Simulation summary

CTa2 in P-3m1, no. 164, vacancy-assisted Hf migration, Ta sublattice, paired with V_Ta, rich limits at the elemental references or the onset of spontaneous vacancy formation, other compounds not considered by PBEsol on r2SCAN geometries (remark: the same calculation in r2SCAN missed its lab check; diffusion in real samples may be far faster) -> Q with thermal equilibrium vacancies (Ta-rich limit) 8.89 eV, Q with thermal equilibrium vacancies (C-rich limit) 7.89 eV
aqueous [Ir(C2H7NO)(H2O)4]³⁺ ion, octahedral, singlet, ligand bound by 1 alcohol OH and 1 amine N, protonated at coordinated alcohol O; ligand, in any protonation state: ethanolamine by ωB97M-V/SMD//B3LYP-D4 with no outer waters -> HOMO level -10.565 eV, lowest virtual orbital energy εL (possibly a diffuse state) 0.287 eV, solvation energy ΔE_solv in implicit solvent -1884.0 kJ mol⁻¹, dipole moment μ about the centre of mass 3.42 D
short-circuited RuO2(101)/AlN(0001)/RuO2(101) capacitor with a wurtzite film and O-terminated electrodes, 8 cation planes thick, rutile RuO2 strained to fit the film, single domain, polarized from bottom to top, with one N vacancy in the outermost layer at the bottom interface, one per 50 Å², neutral cell, planes counted from the interface that the polarization points away from by r2SCAN+rVV10 (remark: not checked against measurements; an electrode reconstructed; the defect may be spread over several sites) -> cation–anion polar displacement along the film normal in cation plane 7 0.57 Å, cation–anion polar displacement along the film normal in cation plane 8 0.57 Å
otherwise unpassivated Si(001)-2×1 surface, band of the Si-H stretch of SiH bonded to two Si and Sn (one mode per cell) at the reacting site before the step H* + H* → H2(g) (at the two atoms of one dimer (Si-H and Sn-H)), 2.4 nm² surface cell by PBEsol (remark: not checked against measurements) -> IR intensity per cell with the field normal to the surface 8.4 km/mol
bare (111)-oriented aluminum surface, ordered monolayer of the amine C6H7N (R-NH2 → RNH2*, R = phenyl), areal density 4.84 nm⁻², 2-molecule supercell by rev-vdW-DF2 (remark: not checked against measurements) -> work function Φ of the uncoated substrate 4.24 eV
O vacancy with 2 F atoms added near the interface between orthorhombic Hf0.5Zr0.5O2(100) and amorphous Al2O3, 0.0 angstroms inside the Al2O3 (amorphous) from interface 1 by HISS (remark: one site in one model; a lower structure may be missing; not checked against measurements) -> passivation energy ΔE_pass relative to gas-phase F2 (negative = exothermic), EF at midgap of orthorhombic Hf0.5Zr0.5O2 -7.02 eV, passivation reaction energy (negative if exothermic) from 2 HF, releasing H2 (Fermi level at mid-gap of orthorhombic Hf0.5Zr0.5O2) -0.94 eV
gaseous NbF5(PMe3), name: pentafluoro(trimethylphosphine)niobium by binary-encounter-Bethe (BEB) theory on Hartree-Fock orbitals with an ωB97M-V threshold (remark: not checked against measurements) -> electron-impact ionisation rate coefficient for Maxwellian electrons at kT = 2 eV 1.5e-16 m³/s, electron-impact ionisation rate coefficient for Maxwellian electrons at kT = 3 eV 1.5e-15 m³/s, electron-impact ionisation rate coefficient for Maxwellian electrons at kT = 5 eV 1.3e-14 m³/s, electron-impact ionisation rate coefficient for Maxwellian electrons at kT = 10 eV 9e-14 m³/s
Ga+P co-substituted Hf0.5Zr0.5O2 with the tetragonal P42/nmc structure (cation-site fractions: 3.12% Ga, 3.12% P), 0 GPa, Hf15Zr15GaPO64 quasirandom supercell, single configuration by HSE06 (remark: the same calculation in r2SCAN+rVV10 missed its lab check; the tetragonal cell is distorted, and is tetragonal only on average; linear only in small fields) -> mean static dielectric constant at fixed strain 36.6, lowest eigenvalue of the clamped static dielectric tensor 21.7, ε2^S (static, ε1^S ≤ ε2^S ≤ ε3^S, principal values) 41.5, maximum principal value of the clamped static dielectric tensor (constant strain) 46.6
2H-AlN, Zr–Zr complex (Zr_Al–Zr_Al), charge -1, spin 1/2, about Cs symmetry, nucleus: Al with 4 N at 1.83 to 1.90 Å, 3.25 Å from the atom with the most spin, mean of 2 alike by HSE06 -> ²⁷Al nuclear quadrupole coupling constant (NQCC) -3.35 MHz, asymmetry of the EFG tensor 0.72, Voronoi atomic spin population ρ 0.005 electrons, integrated s spin density inside the atomic PAW sphere 0.002 electrons, l = 1 component of the spin population in the atom's PAW sphere 0.002 electrons, d-orbital spin population in the atom's PAW sphere 0.001 electrons
α-AlF3(01-12) at its sixfold site, ligand transfer F* + SnCl4 → Cl* + SnFCl3, which hands Cl to a top Al atom (originally bonded to 6 F), 1.92 nm² cell by HSE06-D3(BJ)//r2SCAN+rVV10 (remark: not checked against measurements) -> adsorption energy before reaction (negative if bound) -1.29 eV, energy change of reaction, separated reactants to products after desorption 0.68 eV, reaction energy from the separated reactants to the adsorbed products, before desorption -1.23 eV, product desorption energy 1.91 eV
formation of (CH3)3CNH* and H* from (CH3)3CNH2* on the Mo(110) slab with EtCp preadsorbed at a surface density of 2.3 nm⁻², supercell area of 1.75 nm² by rev-vdW-DF2 (remark: this method missed its lab check on clean surfaces' barriers) -> activation energy (Ea) relative to the adsorbed reactant state 0.74 eV
amorphous Ta2O5 with a surface OH density of 4.7 nm⁻², C atom (in C9H24N3Zr; bonded to 2 H, N and C; one of 3 alike) of the adsorbed product of the step O-H* + Zr(NEtMe)4 → O-Zr(NEtMe)3* + HNEtMe, adsorbed at an areal density of 0.79/nm² by r2SCAN ΔSCF on r2SCAN+rVV10 geometries (remark: its lab check passed, but had no case like this; one small patch, and a learned potential made the glass; the surface is metastable, as it has a lower form; the product may have lower forms) -> C 1s BE (vs. E_vac of the adsorbate-free surface, one-point calibration to experiment) 290.06 eV
zinc-blende SiGe in F-43m, B on Si's site next to interstitial F, an ordered alloy, charge -1, spin 1/2, about C3v symmetry, nucleus: Si with 4 Ge at 2.40 to 2.41 Å, 5.97 Å from the atom with the most spin, mean of 6 alike by HSE06 (remark: this charge is never the stable one; probably depends on the cell's size; the isotropic part lacks core polarization) -> isotropic HFCC of ²⁹Si -11.1 MHz, ²⁹Si anisotropic HFCC A_aniso (A∥ = A_iso + 2A_aniso) -0.51 MHz
AlH(CH3) adsorbed on Al-terminated Al3Ta(110) precovered with 17.2 F per nm², 1.4 nm² cell by rev-vdW-DF2 (remark: the surface itself rearranges; the layer rearranges into a lower form than its reference; an adsorbed state may be short-lived; the layer has a lower arrangement that the search missed; may include a further rebuilding of the surface; the layer is metastable) -> d_Al–H of the adsorbed species 1.91 Å
monoclinic HfO2 in P21/c, no. 14, S–Si complex (S_O–Si_Hf), charge +1, spin 1/2, on the O site with 4 Hf at a mean 2.20 Å, about C1 symmetry, nucleus: S with 1 Si at 2.18 Å, 1 O at 2.35 Å and 3 Hf at 2.57 to 2.76 Å, part of the defect and with the most spin by PBEsol on HSE06 geometries (remark: this charge is never the stable one; the sign means little, as η is near 1) -> quadrupole coupling constant (QCC) eQV_zz/h for sulfur-33 -23.2 MHz
the aqueous cleavage of the Si-Si bond of Si(OH)3-Si(OH)3 (a cluster model of silicon) by OH⁻, 3 further explicit waters, etchant at 1 mol/L, associative path by ωB97M-V/SMD//B3LYP-D4 (remark: this method missed its lab check) -> ΔEel(separated reactants → reactant complex) -106.7 kJ mol⁻¹, electronic energy ΔE of the first TS (formation of the silicon-oxygen bond) with the isolated reactants as zero -69.5 kJ mol⁻¹, electronic energy change from the separated reactants to the first intermediate (adduct) -92.6 kJ mol⁻¹, E_elec of the Si–Si cleavage transition state TS2 relative to the sum of the isolated reactant energies -57.2 kJ mol⁻¹, electronic energy of the second intermediate (bond cleaved, new group on the central atom) relative to the separated reactants -101.7 kJ mol⁻¹, E(TS3) − E(separated reactants) for the step with 2 H transfers -79.0 kJ mol⁻¹